Computed values

the (10-11) IrCo surface (space group R-3m, rhombohedral) (6.8 Å film) was studied in r²SCAN (remark: doubtful: this method may have relaxed the cell to another structure than the given one), where its magnetic moment per atom equals 1.14 μB per atom.
Within PBEsol+SOC, PuGe3 (space group Pm-3m) (remark: not the ground state) is found to have a magnetic moment per atom of 1.00 μB per atom.
TiAgIn (space group C2/m) was studied in r²SCAN, where its magnetic moment per atom equals 0.36 μB per atom.
Within r²SCAN, HfNi5 (space group F-43m) is found to have a magnetic moment per atom of 0.25 μB per atom.
Within DFT-LDA, Zr2CrN3 (space group Immm) is found to have a magnetic moment per atom of 0.41 μB per atom.
Pt3Ni2Au (space group P4/mmm) was studied in v2-sregTM, where its magnetic moment per atom equals 0.43 μB per atom.
Within PBEsol+SOC, DyCd (space group Pm-3m) is found to have a magnetic moment per atom of 2.29 μB per atom.
A (110) film of MgNbCo2 (about 9 Å thick, with Ni for the outermost Co) was studied in r²SCAN, where its magnetic moment per atom equals 0.16 μB per atom.
the (110) ScHfCoZn surface (space group P4mm, tetragonal) (9.0 Å film) was studied in HSE, where its magnetic moment per atom equals 0.04 μB per atom.
the (001) FeCo2Al8 surface (space group Immm, orthorhombic) (5.3 Å film) was studied in GGA-PBEsol (remark: not the ground state), where its magnetic moment per atom equals 0.00 μB per atom.
Within DFT-LDA, the (010) FeCoSi surface (space group Pnma, orthorhombic) (5.6 Å film) is found to have a magnetic moment per atom of 0.97 μB per atom.
the (100) Fe3Ir8 surface (space group C2/m, monoclinic) (4.1 Å film) was studied in r²SCAN, where its magnetic moment per atom equals 1.07 μB per atom.
CoPd2 (space group C2/m, monoclinic) was studied in HISS, where its magnetic moment per atom equals 0.94 μB per atom.
the (10-10) AgMnSe2 surface (space group P-3m1, trigonal) (13.0 Å film) was studied in r²SCAN, where its magnetic moment per atom equals 1.00 μB per atom.
Co4Al (space group C2/m, monoclinic) was studied in r²SCAN, where its magnetic moment per atom equals 1.39 μB per atom.
Within HSE12s, MnCrPt6 (space group P4/mmm, tetragonal) is found to have a magnetic moment per atom of 1.11 μB per atom.
the (10-10) Rb2MnHgCl6 surface (space group R-3, rhombohedral) (8.4 Å film) was studied in r²SCAN (remark: not the ground state), where its magnetic moment per atom equals 0.50 μB per atom.
the (110) Fe2AlSi surface (space group P4/mmm, tetragonal) (15.7 Å film) was studied in optB86b-vdW, where its magnetic moment per atom equals 0.24 μB per atom.
Within GGA-PBEsol, the (101) MnFe2F8 surface (space group I-42m, tetragonal) (8.7 Å film) (remark: not the ground state) is found to have a magnetic moment per atom of 1.22 μB per atom.
Within GGA-PBEsol, the (001) EuIrSn2 surface (space group Cmcm, orthorhombic) (3.7 Å film) is found to have a magnetic moment per atom of 1.76 μB per atom.
Within r²SCAN, LaNiO3 (space group C2/c) (remark: doubtful) is found to have a magnetic moment per atom of 0.20 μB per atom.
the (100) CaCo2As2 surface (space group P4/nmm, tetragonal) (4.0 Å film) was studied in r²SCAN, where its magnetic moment per atom equals 0.25 μB per atom.
Within GGA-PBEsol, MnFe5Sn2 (space group Amm2) is found to have a magnetic moment per atom of 1.61 μB per atom.
KCrO2 (space group P63/mmc) was studied in DFT-LDA (remark: not the ground state), where its magnetic moment per atom equals 0.75 μB per atom.